gas-phase reaction of MoO2I2 with CH3CH(CH3)OH giving MoO2(CH3CH(CH3)O)I and HI by CCSD(T)//ωB97X-D3(BJ) (remark: the same calculation in ωB97M-V missed its lab check on transition metals' reaction enthalpies) → molar reaction enthalpy ΔrH at T = 298 K 2.9 kJ mol⁻¹
ligand redistribution SnCl2(g) + AlH(CH3)2(g) → SnHCl(g) + Al(CH3)2Cl(g) by PW6B95-D3(BJ)//ωB97X-D3(BJ) (remark: not checked against measurements) → molar reaction enthalpy ΔrH at T = 298 K -20.0 kJ mol⁻¹